Calculated properties

r2SCAN with spin–orbit coupling predicts that Zr6CoZn [I4/mmm] has a spin contribution to the magnetization of 0.08 T.
r2SCAN+U shifted to the HSE06 gap predicts that ScInCrF6 [C2] has a n at 589 nm along the indicatrix axis 3° from the crystallographic c axis of 1.58, an index of refraction for b-polarized light (589 nm) of 1.59 and a refractive index at 589 nm nearly parallel to a* of 1.60.
r²SCAN predicts that BiRh(SeO3)3 [P212121] has an E_hull of 0.0 meV per atom, a crystal binding energy relative to isolated atoms of 3.86 eV per atom, a volumetric mass density of 5.49 g/cc and a SOC-corrected formation energy of -0.905 eV per atom.
r²SCAN predicts that Zr6Nb2O17 [C2] has a hole mass along the b-axis of 2.1 m₀, a hole effective mass at 3° from the a* axis of 2.7 m₀ and a hole effective mass m_h* at 3° from [001] of 13 m₀.
r2SCAN+rVV10 predicts that CsTi5Te8 [C2/m] has a ħω_p of 0.97 eV, a root mean square (RMS) electron velocity on the Fermi surface of 1.65 ×10⁵ m/s, a ρλ of 94.0 ×10⁻¹⁶ Ω m², a min. plasma freq. of 0.71 eV, a ħω_p (max) of 1.31 eV and a best-axis ρλ of 55.3 ×10⁻¹⁶ Ω m².
r²SCAN predicts that ScMgAl [P6_3/mmc] has a heat of formation of -0.26 eV per atom.
r2SCAN+rVV10 gives Ba2Ni [C2/m] a minimum Ni–Ni interatomic distance of 2.29 Å and a distance between the nearest barium and nickel atoms of 3.01 Å.
r²SCAN gives Ca3PdPt [P2_1/c] a minimum Pt–Pt interatomic distance of 2.79 Å, a distance between the nearest calcium and platinum atoms of 2.88 Å, a minimum Pd–Pd interatomic distance of 2.89 Å and a distance between the nearest calcium and palladium atoms of 2.93 Å.
r2SCAN+rVV10 predicts that Rb3ThNp3Se8 [C2/m] has a mean atoms-in-molecules (AIM) charge on Rb of 0.81 e, a mean atoms-in-molecules (AIM) charge on Th of 2.22 e, a mean atoms-in-molecules (AIM) charge on Np of 1.80 e and a mean atoms-in-molecules (AIM) charge on Se of -1.25 e.
r2SCAN+rVV10 gives K4GaCl5 [I4/m] an E_hull of 70 meV per atom, a crystal binding energy relative to isolated atoms of 3.30 eV per atom and a volumetric mass density of 2.26 g/cc.
r2SCAN+U gives KFe3(HAsO4)2(AsO4)2 [C2/c] an abs(C_Q) for H of 0.255 MHz and a highest ν_NQR(H) of 0.197 MHz.
r2SCAN+U shifted to the HSE06 gap gives PbFePuO5 [C2/c] a long-wavelength limit of the optical refractive index n_∞ of 2.22, a high-frequency dielectric constant of 4.94, a refractive index at 589 nm of 2.33, a birefringence in the long-wavelength limit of 0.062, a birefringence (λ = 589 nm) of 0.069 and an optical absorption edge at 1 μm⁻¹ (direct transitions only) of 2.74 eV.
r2SCAN+rVV10 predicts that AuRhTe2 [R-3m] has an optical reflectivity R at 450 nm of 43 %, an optical reflectivity R at 550 nm of 44 %, an optical reflectivity R at 633 nm of 43 % and an optical reflectivity R at 650 nm of 42 %.
r²SCAN gives MgMnAu6 [C2/m] a 46 component of the elastic stiffness tensor in Voigt notation of 3.2 GPa.
r2SCAN+rVV10 gives CaIn2Se4 [I422] a basal-plane hole effective mass of 0.57 m₀ and a hole mass parallel to the c-axis of 2.0 m₀.
r²SCAN predicts that ZrAu6Ga [C2/m] has an ε_1 at 633 nm of -5.6 and an ε″(633 nm) of 25.